Computed values

H_i in amorphous InGaZnO4 generated with a cooling rate of 270 K/ps; HSE06 (relaxed in HSE06) (remark: a learned potential made the glass; not checked against measurements; some of its traps are shallow in r2SCAN, and may ionise in a larger cell); standard deviation across sites of the energy of a hydroxyl next to two trapped electrons relative to the hydride in charge state -1 0.41 eV
reaction Rh(acac)(CO)2(g) + 27/2 O3(g) → Rh(s) + 7 CO2(g) + 27/2 O2(g) + 7/2 H2O(g), acac: acetylacetonate; ωB97M-V with measured sublimation enthalpies (remark: this method missed its lab check); change in enthalpy on reaction, ΔH, at 298 K -55.86 eV
α-gallium nitride, Ge_Ga–V_Ga, charge -1, spin 1/2, about Cs symmetry, nucleus: Ga with 4 N at 1.92 to 1.98 Å, 1.92 Å from the atom with the most spin, mean of 2 alike; r2SCAN on HSE06 geometries; ⁶⁹Ga quadrupolar coupling constant CQ 16.3 MHz; net spin within the atom's Voronoi cell -0.007 electrons
gas-phase reaction InH2(NEt2) → InH(NEt2) + H; r2SCAN-D4//PBE0-D3(BJ) (remark: not checked against measurements); BDE_298 286.8 kJ/mol